CsI (Fm-3m), (001) surface, 15.3 Å film | DFT (LDA) | surface energy σ 0.14 J/m²
Ti2HfCN2 (Immm), (010) surface, 4.4 Å film | PET-MAD-S 1.6 (machine-learned potential) | surface energy σ 1.73 J/m²
Zn2CdS3 (Cmc21), (100) surface, 17.8 Å film | Stillinger-Weber (force field) | surface energy σ 1.13 J/m²
ordered Ta₀.₅Nb₀.₅N (P6̄m2), (112̄0) slab, 7.4 Å thick film | PET-OMat-S (machine-learned potential) | surface energy σ 2.21 J/m²
CdPbSSe (R3m), (112̄0) slab, 6.3 Å thick film | DFT (r2SCAN) (remark: doubtful: it includes the strain energy of another functional's geometry) | surface energy σ 0.35 J/m²
Ni₂RuSi₆ (Immm), (110) slab, 12.7 Å thick film | DFT-PBE | surface energy σ 1.11 J/m²
ScAlN2 (P3m1), (11-20) surface, 10.0 Å film | DFT (LDA) (remark: doubtful: it includes the strain energy of another functional's geometry) | surface energy σ 1.74 J/m²
phenacite-type Ge₃N₄, (0001) slab, 6.2 Å thick film | PET-MAD-S 1.6 (machine-learned potential) | surface energy σ 2.18 J/m²